bare W(110), (cyclopentadienyl)tris(dimethylamido)hafnium adsorbed on a full inhibitor layer of trimethoxy(phenyl)silane (bound by SiPh(OMe)3 → SiC9H13O3* + ½ H2; 1.3 per nm²), 1.48 nm² cell | optB88-vdW//r²SCAN+rVV10 (remark: not checked against measurements) | molecular adsorption energy (negative if bound) -1.41 eV
clean Cu(111) surface, tetrakis(dimethylamido)hafnium adsorbed on a full inhibitor layer of CF3COOH (bound by CF3COOH → C2O2F3* + ½ H2; 6.1 per nm²), slab cell with a surface area of 1.48 nm² | optB88-vdW//r²SCAN+rVV10 (remark: not checked against measurements; the adsorbed precursor is ionized, so this holds only at about one per cell) | molecular adsorption energy (negative if bound) -1.33 eV
bare (100) face of TiN, MoCl5 adsorbed on a full inhibitor layer of methanethiol (bound by MeSH → CH3S* + ½ H2; 6.2 per nm²), slab cell with a surface area of 1.78 nm² | r²SCAN+rVV10 (remark: not checked against measurements; it binds more strongly between the inhibitors; its electronic state is in doubt; the adsorbed precursor is ionized, so this holds only at about one per cell) | molecular adsorption energy (negative if bound) -1.57 eV
amorphous Si₃N₄ with surface densities of 4.3 NH₂ and 4.3 NH per nm², MoO2Cl2 adsorbed on a full inhibitor layer of 2,2,6,6-tetramethyl-3,5-heptanedione (enol) (bound by Hthd + NH2* → C11H19O2* + NH3; 1.7 per nm²), slab cell with a surface area of 1.16 nm² | HSE06-D3(BJ)//r²SCAN+rVV10 (remark: not checked against measurements; one patch of a glass that a learned potential made; the slab has a lower form) | molecular adsorption energy (negative if bound) -0.46 eV
clean Mo(110) surface, MoO2Cl2 adsorbed on a full inhibitor layer of (dimethylamino)trimethylsilane (bound by SiMe3(NMe2) → SiC5H14N* + ½ H2; 2.0 per nm²), less one molecule per cell,, slab cell with a surface area of 1.54 nm² | optB88-vdW//r²SCAN+rVV10 (remark: not checked against measurements) | molecular adsorption energy (negative if bound) -5.07 eV
amorphous HfO2 with 6.7 OH per nm², H2O adsorbed on a full inhibitor layer of acetylacetone (enol) (bound by Hacac + OH* → C5H7O2* + H2O; 3.3 per nm²), 1.19 nm² cell | ωB97M-V//r²SCAN+rVV10 (remark: r2SCAN+rVV10 missed its lab check on layers' densities and losses; one patch of a glass that a learned potential made) | molecular adsorption energy (negative if bound) -0.91 eV
non-crystalline SiO₂ with 4.1 surface OH groups per square nanometer, Mo(CO)6 adsorbed on a full inhibitor layer of butyltrihydroxysilane (bound by Si(nBu)(OH)3 + H* → SiC4H11O2* + H2O; 2.8 per nm²), less one molecule per cell,, slab cell with a surface area of 1.45 nm² | HSE06-D3(BJ)//r²SCAN+rVV10 (remark: not checked against measurements; one patch of a glass that a learned potential made; the slab has a lower form) | molecular adsorption energy (negative if bound) -0.84 eV
clean Ru(0001) surface, dicarbonyl(cyclopentadienyl)cobalt adsorbed on a full inhibitor layer of (dimethylamino)trimethylsilane (bound by SiMe3(NMe2) → SiC5H14N* + ½ H2; 1.9 per nm²), slab cell with a surface area of 1.57 nm² | r²SCAN+rVV10 (remark: not checked against measurements; it binds more strongly between the inhibitors) | molecular adsorption energy (negative if bound) -0.43 eV